First-principles data

Q: What does HISS give for an O vacancy with added H near the interface of orthorhombic Hf0.5Zr0.5O2(100) on amorphous SiO2 (in orthorhombic Hf0.5Zr0.5O2, 0.7 Å from interface 1) (remark: one site in one model; shallow levels aren't counted; the passivant doesn't stay bonded at the defect; includes a wider rearrangement of the stack; its depth differs with its charge)?
A: The thermodynamically stable charge state at EF = E_VBM of orthorhombic Hf0.5Zr0.5O2 is 3 e and the most stable charge state for EF at the conduction band minimum of orthorhombic Hf0.5Zr0.5O2 is 0.00 e.